Relaxed structures from a DFT study of the gas-phase insertion Al(CH3CH(CH3)O)(CH3)2 + SiHCl → Al(CH3CH(CH3)O)(SiHClCH3)(CH3)

They can include metastable forms and fragments. Learned potentials proposed many of the starting structures.

A free molecule (1 Al, 5 C, 1 Cl, 14 H, 1 O and 1 Si atoms, singlet), relaxed in ωB97X-D3(BJ):
23
pbc="F F F"
Al 0.325 1.251 0.922
C 0.42 2.517 2.389
H 0.199 2.045 3.359
H 1.423 2.974 2.454
H -0.293 3.346 2.24
C 0.162 -2.78 1.159
H 1.179 -2.767 1.58
H -0.553 -2.881 1.991
H 0.065 -3.66 0.503
C -0.111 -1.493 0.391
H 0.621 -1.421 -0.439
C -1.516 -1.463 -0.204
H -1.673 -2.305 -0.896
H -2.267 -1.527 0.6
H -1.69 -0.527 -0.76
O 0.067 -0.391 1.268
C 0.808 0.591 -2.711
H 0.708 1.003 -3.727
H 1.838 0.219 -2.586
H 0.12 -0.262 -2.614
Si 0.431 1.9 -1.43
H 1.277 3.094 -1.714
Cl -1.539 2.535 -1.78
